Calculated properties

At the r²SCAN level, Al4 Eu2 Ni1 Pd1 Zn2 in Amm2 shows an energy of mixing from EuNiZnAl2 and EuPdZnAl2 in the I4mm structure of -0.499 meV/atom, a Poisson's ratio (Hill average) of 0.309, a longitudinal speed of sound in a polycrystal of 4.451 km/s, a transverse speed of sound in a polycrystal of 2.342 km/s and an elastic Debye temperature of 292.3 K.